G0W0 with the Bethe-Salpeter equation (from r2SCAN) run on AlSbO₄ (space group I4₁md, tetragonal) finished: theoretical G0W0+BSE optical gap = 4.04 eV, energy of the lowest-lying direct excitonic state at the G₀W₀+BSE level = 4.04 eV, theoretical Eb of the optical-gap exciton = 0.31 eV
G0W0 with the Bethe-Salpeter equation (from r2SCAN) run on Pd(SeO₃)₂ (space group P2₁/c, monoclinic) (remark: estimated for the indirect exciton, with the direct one at 2.24 eV) finished: theoretical G0W0+BSE optical gap = 2.10 eV